tetragonal Cu3In (space group I4/mmm, #139) by DFT-HSE06 → density of electronic states g(E) within roughly 0.2 eV on either side of the Fermi level 0.234 states/eV per atom, average Fermi velocity 14.64 10⁵ m/s
orthorhombic TaTi2W3 (space group Amm2, #38) by r2SCAN+SOC → density of electronic states g(E) within roughly 0.2 eV on either side of the Fermi level 1.210 states/eV per atom